DFT results

compound	case	functional	remark	transition-state Al–N bond length for the bond being broken [Å]	ν_imag of the transition state (magnitude, slab frozen) [1/cm]	net Bader charge of the adsorbate at the transition state [e]	ZPE(TS) − ZPE(reactant state) [eV]
reaction Al(dmap)* → Al* + dmap* on Al-terminated θ-CuAl2(001)	dmap: 1-dimethylamino-2-propoxide	rev-vdW-DF2	DFT didn't follow the whole path	2.15	176	-0.44	-0.02
dissociation of adsorbed Al(N(CH₃)₂)2Br into adsorbed Al(N(CH₃)₂)Br and N(CH₃)₂ on Al-terminated Al₃Ta(110)	-	rev-vdW-DF2	-	2.88	177	-1.20	-0.04
elementary step Al(N(CH₃)₂)Cl* → N(CH₃)₂* + AlCl* over NiAl(110) (Al/Ni-terminated)	-	rev-vdW-DF2	-	3.99	15	-0.01	-0.05
reaction Al(Me-amd)(CH3)* → Al(CH3)* + Me-amd* on Cu(111)	Me-amd: N,N'-dimethylacetamidinate	rev-vdW-DF2	-	2.96	53	0.44	-0.01
Al(N(CH₃)₂)3Cl* → Al(N(CH₃)₂)2Cl* + N(CH₃)₂* on the Al/Sc-terminated Al₃Sc(111) surface	-	rev-vdW-DF2	-	2.58	133	-1.27	-0.08
surface reaction Al(N(CH₃)₂)(acac)(ads) → Al(acac)(ads) + N(CH₃)₂(ads) on the Al/Rh termination of RhAl(110)	acac: acetylacetonate	rev-vdW-DF2	-	3.09	76	0.39	-0.05
reaction Al(iPr-amd)I* → AlI* + iPr-amd* on Al/Co-terminated CoAl(110)	iPr-amd: N,N'-diisopropylacetamidinate	rev-vdW-DF2	the program warned about an electronic state; the barrier may be far too high, as the path may not begin at the reactant's lowest pose	2.58	139	0.00	-0.05